Simulation summary

Formula	Symmetry	System	Method	Remark	Result
bare W(110) surface	-	reaction [C4H10O3P]H* + Hf(NEtMe)4 → [C4H10O3P]Hf(NEtMe)3* + HNEtMe (Hf(NEtMe)4 = tetrakis(ethylmethylamido)hafnium) at a full inhibitor layer of butylphosphonic acid (bound by BuPO3H2 → PC4H10O3* + ½ H2; 5.4 per nm²), less one molecule per cell,, 1.48 nm² cell	optB88-vdW//r2SCAN+rVV10	not checked against measurements; a chelated product may be lower; a product has no bond to the surface, and might desorb; the reference layer relaxed to a lower form; the separated products may be too high	reaction energy to the fully separated products, referenced to the separated reactants -0.26 eV
gaseous Pt(CO)2	-	name: dicarbonylplatinum	binary-encounter-Bethe (BEB) theory on Hartree-Fock orbitals with an ωB97M-V threshold	not checked against measurements; Hartree-Fock's electronic state may differ from DFT's	peak electron-impact total ionization cross section (TICS) 11.3 Å²; electron energy at the peak of the ionisation cross section 85 eV
wurtzite AlN with B on 16.7% of the cation sites	-	(0001) film at -1% biaxial strain, one quasi-random Al40B8N48 cell	DFT (PBEsol)	the same calculation in r2SCAN+rVV10 missed its lab check; functionals disagree widely	piezoelectric coupling coefficient k_t^2 2.9 %
a-InGaZnO (In:Ga:Zn = 4:1:1)	-	In atom (bonded to 5 O at 2.02 to 2.25 Å), defect-free, quenched sample 2	r2SCAN with semicore states	such values missed their lab check, which had only other elements; a learned potential made the glass	C_Q(¹¹⁵In) -216 MHz
a-InGaZnO (In:Ga:Zn = 1:1:4)	-	Zn atom (bonded to 4 O; 3.18 Å from the defect) at interstitial H (charge -1; as H on metal; nearest metals Zn at 1.7 Å, In at 1.9 Å, Zn at 2.5 Å, In at 2.9 Å and Zn at 3.2 Å)	LAK on r2SCAN geometries	such values missed their lab check; a learned potential made the glass; usually not the lowest form at this charge	⁶⁷Zn quadrupolar coupling constant C_Q 21.4 MHz
β-Ga₂O₃	C2/m	Li_Ga defect, in its lowest form at each charge	hybrid DFT (HSE06)	the supercell may bias an open shell's anisotropy; not checked against measurements	strain derivative of the formation energy in charge state 0 under tensile biaxial strain in the (001) plane -70 meV/%; strain coefficient of the formation energy for uniaxial stress along [100], tension positive, charge state q = 0 -41 meV/%
low-density amorphous InGaZnO₄ (5.24 g/cm³)	-	O atom (bonded to 1 In, 1 Ga and 1 Zn; 3.20 Å from the defect) at interstitial H (charge +1; as a hydroxyl; nearest metals Zn at 2.7 Å, Zn at 2.7 Å, Zn at 2.7 Å, Zn at 3.5 Å and In at 3.8 Å)	HSE06 on r2SCAN geometries	such values missed their lab check; a learned potential made the glass	C_Q (e²qQ/h) of ¹⁷O 5.67 MHz
bond scission of adsorbed SiF₂CH₃ that gives CH₃* and SiF₂* on the Si-terminated (110) surface of Mo₃Si	-	-	optB88-vdW//rev-vdW-DF2	the same calculation in rev-vdW-DF2 missed its lab check	intrinsic activation energy of the surface step, from the adsorbed reactant 0.79 eV